Calculated properties

ωB97M-V//ωB97X-D3(BJ) predicts that the gas-phase dissociation NiBr2⁻ → NiBr⁻ + Br (remark: not checked against measurements; a ground state's spin is unsure) has a dissociation energy at 0 K of 4.80 eV.
ωB97M-V//ωB97X-D3(BJ) predicts that the gas-phase dissociation nPrSH⁻ (in loosely held pieces) → nPr + SH⁻ (parent molecule: 1-propanethiol) (remark: not checked against measurements; the ion is at best metastable) has a dissociation energy at 0 K of 0.22 eV.
ωB97M-V//ωB97X-D3(BJ) predicts that bond cleavage in gaseous FeCl2(CO)3⁻ yielding FeCl(CO)3⁻ and a neutral Cl atom (remark: not checked against measurements; far from the other functionals) has a dissociation energy at 0 K of 3.05 eV.
ωB97M-V//ωB97X-D3(BJ) predicts that gas-phase bond cleavage in CClBr⁻ yielding CCl + Br⁻ (remark: not checked against measurements) has a dissociation energy at 0 K of 1.04 eV.
ωB97M-V//ωB97X-D3(BJ) predicts that the gas-phase dissociation NHtBu⁺ (rearranged) → NtBu⁺ (rearranged) + H (parent molecule: tert-butylaminyl radical) (remark: not checked against measurements) has a dissociation energy at 0 K of 4.73 eV.
ωB97M-V//ωB97X-D3(BJ) gives the gas-phase fragmentation of the Al(CF3)⁻ anion to Al⁻ + CF3 (remark: not checked against measurements) a dissociation energy at 0 K of 3.40 eV.
ωB97M-V//ωB97X-D3(BJ) gives the gas-phase dissociation ZrCp2Me⁻ → ZrCpMe + Cp⁻ (remark: not checked against measurements; a ground state's spin is unsure) a dissociation energy at 0 K of 3.16 eV.
ωB97M-V//ωB97X-D3(BJ) gives formation of the BCl2⁻ product ion from gas-phase BCl2(PH3)⁻ by PH3 loss (remark: not checked against measurements) a dissociation energy at 0 K of 0.38 eV.
ωB97M-V//ωB97X-D3(BJ) gives formation of the BH2⁻ product ion from gas-phase BH2(CF3)⁻ by CF3 loss (remark: not checked against measurements; a ground state's spin is unsure) a dissociation energy at 0 K of 5.17 eV.
ωB97M-V//ωB97X-D3(BJ) predicts that the gas-phase dissociation SnMe2(iPr)⁺ → SnMe2 + iPr⁺ (remark: not checked against measurements) has a dissociation energy at 0 K of 2.37 eV.
ωB97M-V//ωB97X-D3(BJ) predicts that the gas-phase dissociation of the loosely bound AlH3(AsH3)⁻ complex into AlH2(AsH3)⁻ and H (remark: not checked against measurements) has a dissociation energy at 0 K of 3.28 eV.
ωB97M-V//ωB97X-D3(BJ) gives the gas-phase reaction Si(O)H(OH)⁻ → Si(O)H + OH⁻ (remark: not checked against measurements) a dissociation energy at 0 K of 4.17 eV.
ωB97M-V//ωB97X-D3(BJ) predicts that the gas-phase dissociation CHFCl2⁺ → CHFCl + Cl⁺ (remark: not checked against measurements) has a dissociation energy at 0 K of 5.18 eV.
ωB97M-V//ωB97X-D3(BJ) gives the gas-phase reaction NbCl4(NCO)⁻ → NbCl4 + NCO⁻ (remark: not checked against measurements) a dissociation energy at 0 K of 2.89 eV.
ωB97M-V//ωB97X-D3(BJ) gives the gas-phase dissociation BBr3(CO)⁺ → BBr2(CO) + Br⁺ (remark: not checked against measurements) a dissociation energy at 0 K of 4.56 eV.
ωB97M-V//ωB97X-D3(BJ) predicts that ZnH(SH)⁺ → H⁺ + Zn(SH) in the gas phase (remark: not checked against measurements) has a dissociation energy at 0 K of 7.25 eV.
ωB97M-V//ωB97X-D3(BJ) predicts that the gas-phase dissociation Se(SiMe3)2⁻ → Se(SiMe3) + SiMe3⁻ (remark: not checked against measurements; the ion is at best metastable) has a dissociation energy at 0 K of 1.93 eV.
ωB97M-V//ωB97X-D3(BJ) gives anion bond dissociation (SbS⁻ → S + Sb⁻, gas phase) (remark: not checked against measurements) a dissociation energy at 0 K of 4.30 eV.
ωB97M-V//ωB97X-D3(BJ) gives the gas-phase dissociation BMeCl2⁺ → BMeCl + Cl⁺ (remark: not checked against measurements) a dissociation energy at 0 K of 7.39 eV.
ωB97M-V//ωB97X-D3(BJ) gives the gas-phase dissociation Mo(OH)2⁺ → Mo(OH)⁺ + OH (remark: not checked against measurements) a dissociation energy at 0 K of 4.60 eV.
ωB97M-V//ωB97X-D3(BJ) gives the gas-phase dissociation Mn(MeCp)(CO)2⁻ → Mn(MeCp)(CO)⁻ + CO (remark: not checked against measurements; spin-contaminated) a dissociation energy at 0 K of 1.66 eV.
ωB97M-V//ωB97X-D3(BJ) gives the gas-phase dissociation of the loosely bound RuBr2(CO)4⁻ complex into RuBr(CO)4⁻ and Br (remark: not checked against measurements) a dissociation energy at 0 K of 1.68 eV.
ωB97M-V//ωB97X-D3(BJ) predicts that the gas-phase dissociation ZnMeF⁺ → ZnMe⁺ + F (remark: not checked against measurements) has a dissociation energy at 0 K of 2.09 eV.
ωB97M-V//ωB97X-D3(BJ) gives the gas-phase dissociation GaMe2(StBu)⁻ → GaMe2⁻ + StBu (remark: not checked against measurements) a dissociation energy at 0 K of 2.79 eV.
ωB97M-V//ωB97X-D3(BJ) predicts that gas-phase bond cleavage in Si(CF3)Cl3⁻ yielding Si(CF3)Cl2 + Cl⁻ (remark: not checked against measurements) has a dissociation energy at 0 K of 2.07 eV.
ωB97M-V//ωB97X-D3(BJ) predicts that the gas-phase dissociation ZnMe(O2CH)⁻ → Zn(O2CH)⁻ (rearranged) + CH3 (remark: not checked against measurements) has a dissociation energy at 0 K of 1.27 eV.
ωB97M-V//ωB97X-D3(BJ) gives the gas-phase dissociation CoCl2(PMe3)⁻ → CoCl(PMe3) + Cl⁻ (remark: not checked against measurements) a dissociation energy at 0 K of 1.74 eV.
ωB97M-V//ωB97X-D3(BJ) predicts that the gas-phase dissociation SnMeI3⁻ → SnI3⁻ + CH3 (remark: not checked against measurements) has a dissociation energy at 0 K of 0.91 eV.
ωB97M-V//ωB97X-D3(BJ) gives the gas-phase dissociation C4H2⁺ → C2H⁺ + C2H (parent molecule: butadiyne) (remark: not checked against measurements) a dissociation energy at 0 K of 8.75 eV.
ωB97M-V//ωB97X-D3(BJ) predicts that the gas-phase reaction WCl(OH)⁻ → WCl + OH⁻ (remark: not checked against measurements) has a dissociation energy at 0 K of 4.72 eV.
ωB97M-V//ωB97X-D3(BJ) gives Fe(O2CH)⁺ → Fe⁺ + O2CH (gas phase) (remark: not checked against measurements; a ground state's spin is unsure) a dissociation energy at 0 K of 4.39 eV.
ωB97M-V//ωB97X-D3(BJ) predicts that the gas-phase dissociation guan⁺ (rearranged) → (CH3)2CHNC(N(CH3)2)NC(CH3)2⁺ + H (parent molecule: the neutral radical of the N,N'-diisopropyl-2-dimethylamidoguanidinato ligand) (remark: not checked against measurements) has a dissociation energy at 0 K of 2.88 eV.